Calculated properties

tetragonal GaCoLa in P4/nmm, No. 129, (001)-oriented surface by r2SCAN → work function 2.24 eV
monoclinic Ti5O7 in C2/m, No. 12 by r2SCAN+U → E_f -2.99 eV atom⁻¹
orthorhombic Sc3ZrSi3Bi in Cmcm, No. 63, (010)-oriented surface by r2SCAN+rVV10 → surface energy 0.32 J m-2
monoclinic Ga7InN8 in Cm, No. 8 by r2SCAN+rVV10 → E_f -0.60 eV atom⁻¹